DFT results

BiSiTe3 (P-31m, no. 162), point defect Se_Te by r2SCAN+rVV10 with HSE06 band edges -> emission width at 300 K (hole capture at charge -2) 0.31 eV
FNa5Nd4O16Si4 (I-4, no. 82), point defect V_F by r2SCAN with HSE06 band edges (remark: further charges may be stable) -> emission width at 300 K (hole capture at charge 0) 0.72 eV
MgGa4O7 (C2/c), (31-1) surface, ending in 2 O over Ga2O by r²SCAN -> outer atoms move out from slab middle (O) 0.02 Å
NbPt2Zn(100) slab (P4/mmm, no. 123), terminated by a half layer of Pt over NbZn by r²SCAN -> outer atoms move out from slab middle (Pt) 0.04 Å